Computed values

| crystal | space group | case | theory | remark | core-level B 1s binding-energy shift (relative to the perfect crystal) [eV] |
|---|---|---|---|---|---|
| h-boron nitride | P6₃/mmc | carbon substituting for boron, at the measured lattice, charge +1, atom: B with 3 N at 1.42 to 1.49 Å, 2.5 Å from the defect | HSE06 ΔSCF on r2SCAN geometries | such values missed their lab check, which had only other elements | 1.43 |